Simulation summary

Formula & Space group & Theory & Formation energy [eV/atom] \\
\hline
Ca4Mg3FeSi8O24 & P1 & r2SCAN+U & -3.19 \\
monoclinic BiRh$_2$Se$_2$ (bismuth rhodium selenide) & P2$_1$/m & r²SCAN & -0.34 \\
hexagonal Mg$_5$Ga$_5$Sn intermetallic & P$\bar{6}$m2 & r²SCAN & -0.05 \\
cubic CaYRh$_4$ intermetallic & F$\bar{4}$3m & r²SCAN & -0.63 \\
monoclinic C$_5$H$_{13}$NO & P2$_1$/c & r2SCAN+rVV10 & -0.30 \\
VCuZn2 & P4/mmm & r²SCAN & -0.12 \\
orthorhombic SrCaGa$_2$ intermetallic & Cmcm & r²SCAN & -0.48 \\
tetragonal SrCa$_2$Ag$_2$ intermetallic & P4/mbm & r²SCAN & -0.22 \\
orthorhombic TiTe (titanium monotelluride) & Pnma & r²SCAN & -0.78 \\
monoclinic La$_4$Sn$_5$Si$_2$ (lanthanum tin silicide) & P2/m & r²SCAN & -0.75 \\
hexagonal BaAuGe (barium gold germanide) & P$\bar{6}$m2 & r²SCAN & -0.72 \\
monoclinic Rb$_3$HSe$_2$O$_8$ (trirubidium hydrogen diselenate) & C2/m & r²SCAN & -1.38 \\